Computed values

Task: estimate the DFT-HSE06 result for substitutional Y (YSi) in diamond cubic silicon (defect charge +1, Y relaxes away from the ideal site) (remark: rough, as its electronic state depends on the k-points).
Answer: d(Y–Si) for the 2 closest Si neighboring Y or its starting site 2.69 Å, Y–Si stretching force constant for the 2 nearest Si atoms among the neighbors of Y and of its initial site 6.1 eV/Å², yttrium–silicon separation for the 3rd to 4th closest Si atoms in the combined coordination environment of Y and its starting site 2.85 Å and longitudinal spring constant between yttrium and its 3rd through 4th nearest silicon atoms among the neighbors of its relaxed and initial positions 4.8 eV/Å²